Calculated properties

a free-standing (111) film of 6 cation layers cut from cubic (fluorite, Fm-3m) CeO2, 1×2 cell, bare, doped with 1 Zr for Ce per 102 Å² cell, dopants in the second cation layer
functional: PBEsol on r2SCAN+rVV10 geometries
remark: not checked against measurements
solution energy (taking up monoclinic ZrO2 and giving off fluorite CeO2): 0.567 eV per Zr
vacuum-level step change ΔΔE_vac (doped minus undoped, dopant side minus opposite side): 0.00 eV